DFT results

With SCAN, we obtain for RuIr (P-3m1) (-3% equibiaxial strain in (0001), other strain components zero) a mean Fermi velocity ⟨vF⟩ of 5.977 10⁵ m/s, a strain energy of 76.87 meV atom⁻¹ and a mean in-plane stress (negative in compression) of -33.43 GPa.

With PBEsol, we obtain for VRh3 (Pm-3m) (+1.6% biaxial strain in the (001) plane) a mean Fermi velocity ⟨vF⟩ of 4.735 10⁵ m/s, a strain energy of 9.490 meV atom⁻¹ and a mean in-plane stress (negative in compression) of 7.123 GPa.